Calculated properties

Crystal & System & Theory & Remark & d(Nb–O) between the attacked and leaving atoms [Å] & Distance between the attacked Nb and the attacking H of the molecule [Å] & Distance between the attacking H of the molecule and the transferred H [Å] & Distance d(O–H) between the leaving and transferred atoms [Å] \\
\hline
a-Nb$_{2}$O$_{5}$ & reaction Nb-O + H2 → Nb-H + H-O of one molecule with one Nb-O bond, transition state for attack on a representative 2 Å Nb–O bond, attacked Nb coordinated by 6 O, leaving O by 2 Nb at 163° to that bond & r²SCAN+rVV10 & a learned potential made the glass; reducing the cations instead may be far more favourable; the attacked bond doesn't fully break; a higher saddle may lie on the way & 2.29 & 1.88 & 1.18 & 1.08 \\